First-principles data

At the r2SCAN with a full core hole level, an O atom (of a hydroxyl; neighbours Zn at 2.20 Å (which has 4 O), In at 2.21 Å (5 O), In at 2.26 Å (5 O); H at 0.975 Å; 0.97 Å from the defect) at interstitial H (charge +1; as a hydroxyl; nearest metals Zn at 2.6 Å, In at 2.6 Å, In at 2.7 Å, Zn at 2.9 Å and Zn at 3.1 Å) in a-InGaZnO4 at a low density of 5.24 g/cm³ (1 eV line broadening, absolute energy scale set by the measured peak of ZnO) (remark: such values missed their lab check; a learned potential made the glass) shows an onset of the O K-edge absorption (where the cross-section reaches 0.25 Mb) of 533.56 eV, a centroid of the O K-edge absorption (over 528 to 548 eV) of 538.93 eV and a peak energy of the O K-edge absorption (the only peak) of 535.5 eV.